First-principles data

At the optB88-vdW//rev-vdW-DF2 level, the reaction Hf(N(CH3)2)3(NH2)* + H* → Hf(N(CH3)2)2(NH2)* + HN(CH3)2* on Hf/N-terminated HfN(100) (remark: the same calculation in rev-vdW-DF2 missed its lab check; a much lower path may exist) shows an activation barrier from the separately adsorbed reactants of 2.51 eV.
At the optB88-vdW//rev-vdW-DF2 level, the reaction Rh(EtCp)(cod)* + O* → Rh(EtCp)* + cyclo[CH(O)CH2CH2CHCHCH2CH2CH]* on Rh(211) (cod: 1,5-cyclooctadiene) (remark: the same calculation in rev-vdW-DF2 missed its lab check; an adsorbate's ring lies on the surface, and has nearly left its metal; the barrier may be far too high, as the path may not begin at the reactant's lowest pose; only an estimate, as no saddle converged) shows an activation barrier from the separately adsorbed reactants of 2.11 eV.
At the rev-vdW-DF2 level, the reaction CH2CH* + O* → CH2C* + OH* on Ir(100) (remark: this method missed its lab check) shows an activation barrier from the separately adsorbed reactants of 0.78 eV.
According to r2SCAN+rVV10//rev-vdW-DF2, the reaction Ru(CH2CHCH2)2(cod)* + O* → Ru(CH2CHCH2)2* + cyclo[CH(O)CH2CH2CHCHCH2CH2CH]* on Ru(0001) precovered with 7.5 O per nm² (1.59 nm² cell, cod: 1,5-cyclooctadiene) (remark: the same calculation in rev-vdW-DF2 missed its lab check on clean surfaces' barriers; only an estimate, as no saddle converged) has an activation barrier from the separately adsorbed reactants of 3.64 eV.